- ZnBe₃Te₄ (C2, No. 5), (3 0 2̄) facet: r²SCAN specific surface energy 0.40 J/m^2
- LiVO₃ (C2/c, No. 15), (3 1 0) facet: r²SCAN (remark: perhaps lowered by a distortion) specific surface energy 0.71 J/m^2
- RuPdAl₂ (P4/mmm, No. 123), (1 0 1) facet: r²SCAN specific surface energy 2.29 J/m^2
- YWN3 (Pna21), (001) surface: r²SCAN (remark: may be polar) specific surface energy 1.81 J/m^2
- Rb6CaF8 (Fm-3m), (110) surface: r²SCAN specific surface energy 0.41 J/m^2
- Ba₂PtIn₂As₃ (P6̄m2, No. 187), (101̄1) facet: r²SCAN+rVV10 specific surface energy 0.84 J/m^2
- LuBO₃ (Cmcm, No. 63), (1 1 0) facet: r²SCAN specific surface energy 0.82 J/m^2
- CaAu₂Ga₈ (I4/mmm, No. 139), (1 0 5) facet: PBEsol specific surface energy 0.78 J/m^2
- ScTaO4 (I-4m2), (101) surface: r²SCAN specific surface energy 1.00 J/m^2
- Po₃Te₂ (R3̄m, No. 166), (112̄6) facet: r²SCAN+rVV10 specific surface energy 0.32 J/m^2
- InSnBi (P63/mmc), (11-20) surface: r²SCAN+rVV10 specific surface energy 0.45 J/m^2
- Na₄Ba₃Ge₂N₆ (C2/m, No. 12), (0 0 1) facet: r²SCAN (remark: may be polar) specific surface energy 0.64 J/m^2
- ZnIn₂Ga₂As₄Te (R3m, No. 160), (112̄6) facet: r²SCAN+rVV10 specific surface energy 0.84 J/m^2
- Bi₂Ta₃Te₅ (I4̄3m, No. 217), (1 0 0) facet: r²SCAN+rVV10 specific surface energy 1.17 J/m^2
- AgCd₂GaSe₂S₂ (Cm, No. 8), (0 0 1) facet: r²SCAN+rVV10 specific surface energy 0.44 J/m^2
- PbGeTe2 (R3m), (11-20) surface: r²SCAN+rVV10 specific surface energy 0.44 J/m^2